Al1 As1 Ga1 Sb1 (R3m) by MACE-MPA-0 (machine-learned potential) -> shear modulus (VRH average) 26.57 GPa, Young's modulus E in the Hill approximation 68.53 GPa, elastic modulus C11 95.07 GPa, elastic modulus C12 35.19 GPa, elastic modulus C13 30.08 GPa, elastic modulus C33 107.3 GPa
Ag1 Ir1 Mo1 W1 (Pmm2) by PET-OMat-S (machine-learned potential) -> shear modulus (VRH average) 100.2 GPa, Young's modulus E in the Hill approximation 264.3 GPa, isotropic Poisson ratio (VRH) 0.319, polycrystalline P-wave velocity 4.948 km/s, aggregate shear-wave velocity VS 2.549 km/s, Debye temperature derived from elastic moduli 340.0 K
S (P3121) by PET-MAD-S 1.6+D3(BJ) (machine-learned potential) -> shear modulus (VRH average) 7.15 GPa, Young's modulus E in the Hill approximation 18.38 GPa, elastic modulus C11 12.97 GPa, elastic modulus C12 4.76 GPa, elastic modulus C13 9.46 GPa, elastic modulus C33 104.6 GPa [measured: S (Fddd): Young's modulus = 19.5 GPa; S (orthorhombic, Fddd): shear modulus = 5.3 GPa (single crystal, 298 K, isotropic average)]
AlGaP2S8 (C2) by MACE-MPA-0+D3(BJ) (machine-learned potential) -> shear modulus (VRH average) 18.46 GPa, Young's modulus E in the Hill approximation 46.62 GPa, isotropic Poisson ratio (VRH) 0.263, polycrystalline P-wave velocity 4.614 km/s, aggregate shear-wave velocity VS 2.617 km/s, Debye temperature derived from elastic moduli 312.4 K
BC8 germanium by Tersoff (force field) -> shear modulus (VRH average) 37.67 GPa, Young's modulus E in the Hill approximation 96.25 GPa, structural energy difference relative to the Cmcm form 25.79 meV atom⁻¹, isotropic Poisson ratio (VRH) 0.278, Vickers hardness HV from an empirical formula 5.688 GPa, polycrystalline P-wave velocity 4.614 km/s [measured: Ge (Fd-3m): shear modulus = 53.82 GPa (298 K, quasi-isotropic), Young's modulus = 128 GPa, longitudinal speed of sound = 5400 m/s, or 5.4 km/s; Ge (diamond, Fd-3m): Poisson's ratio = 0.26 (300 K), Vickers hardness = 780 kgf/mm²]
As2 In3 P1 (P63mc) by PET-OMat-S+D3(BJ) (machine-learned potential) -> shear modulus (VRH average) 26.19 GPa, Young's modulus E in the Hill approximation 67.88 GPa, elastic modulus C11 91.89 GPa, elastic modulus C12 41.88 GPa, elastic modulus C13 30.08 GPa, elastic modulus C33 111.3 GPa
silicon carbide (R-3m) by PET-OMat-S (machine-learned potential) -> shear modulus (VRH average) 194.8 GPa, Young's modulus E in the Hill approximation 424.5 GPa, elastic modulus C11 494.6 GPa, elastic modulus C12 97.87 GPa, elastic modulus C13 -81.38 GPa, elastic modulus C33 691.9 GPa [measured: SiC (α, P63mc): shear modulus = 191 GPa (ceramic, extrapolated to zero porosity), Young's modulus = 430 GPa (polycrystal, dynamic resonance)]
Mg3Zn5Te8 (Pm) by MACE-MPA-0+D3(BJ) (machine-learned potential) -> shear modulus (VRH average) 15.48 GPa, Young's modulus E in the Hill approximation 38.78 GPa
Co1 Mo1 Ti2 (P2/m) by EAM (force field) -> shear modulus (VRH average) 49.16 GPa, Young's modulus E in the Hill approximation 131.0 GPa, isotropic Poisson ratio (VRH) 0.332, polycrystalline P-wave velocity 5.446 km/s, aggregate shear-wave velocity VS 2.729 km/s, Debye temperature derived from elastic moduli 363.5 K
In4PAs3 (Amm2) by PET-MAD-S 1.6 (machine-learned potential) -> shear modulus (VRH average) 24.99 GPa, Young's modulus E in the Hill approximation 65.53 GPa, isotropic Poisson ratio (VRH) 0.311, Vickers hardness HV from an empirical formula 3.774 GPa, polycrystalline P-wave velocity 4.125 km/s, aggregate shear-wave velocity VS 2.160 km/s
Cd2 Se1 Te2 Zn1 (P3m1) by PET-OMat-S+D3(BJ) (machine-learned potential) -> shear modulus (VRH average) 15.09 GPa, Young's modulus E in the Hill approximation 40.67 GPa, elastic modulus C11 68.55 GPa, elastic modulus C12 32.56 GPa, elastic modulus C13 30.18 GPa, elastic modulus C33 78.72 GPa
Cd2 Hg1 S2 Se1 (Imm2) by SevenNet-0+D3(BJ) (machine-learned potential) -> shear modulus (VRH average) 9.89 GPa, Young's modulus E in the Hill approximation 27.96 GPa, isotropic Poisson ratio (VRH) 0.413, polycrystalline P-wave velocity 3.363 km/s, aggregate shear-wave velocity VS 1.294 km/s, Debye temperature derived from elastic moduli 146.3 K